Computed values

With r2SCAN meta-GGA, we obtain for In4CdS3 [P2/c] a DOS near E_F (about ±0.4 eV) of 0.265 states/eV per atom.
Calculations on ScICl [C2/m] with TM yield a DOS near E_F (about ±0.4 eV) of 0.745 states/eV per atom.
Calculations on Ag12CuIn3 [P4/mmm] (under uniaxial strain of +1.2% in the [110] direction) with r2SCAN meta-GGA yield a DOS near E_F (about ±0.4 eV) of 0.287 states/eV per atom and a uniaxial normal stress (compression negative) of 1.103 GPa.
Calculations on Ti2SnPtS8 [P2/m] (+1% biaxial strain parallel to (001)) with GFN1-xTB (tight binding) (remark: doubtful: it relaxed to a cell whose proportions differ from the given one's by over 8%) yield a DOS near E_F (about ±0.4 eV) of 0.604 states/eV per atom, an energy difference ΔE with respect to the unstrained lattice of 1.449 meV atom⁻¹ and a ⟨σ_∥⟩ (tension positive) of 1.192 GPa.